Computed values

PBEsol on r2SCAN geometries predicts that vacancy-mediated Ni diffusion in cubic Al₃Sc (Pm-3m) (substitutional on the Al site, paired with V_Al) (remark: not checked against measurements) has a binding energy of the solute–vacancy pair (positive values mean binding) of -0.10 eV.
rev-vdW-DF2 predicts that hydrogen adatom on a single layer of GaSe in vacuum, with no substrate has a stable charge state at midgap Fermi level of 1 e.